| Formula | System | Functional | Remark | H–H bond length in the adsorbate [angstrom] |
|---|---|---|---|---|
| CH₃-precovered (8.6 nm⁻²), Al-terminated Al₃Ti(110) with adsorbed H₂ | surface cell area 1.4 nm² | rev-vdW-DF2 | the layer has a lower arrangement that the search missed; the layer is metastable | 0.75 |
| H2 adsorbed on Ru/Si-terminated CsCl-type RuSi(110) precovered with 14.4 H per nm² | 0.97 nm² cell | rev-vdW-DF2 | - | 0.75 |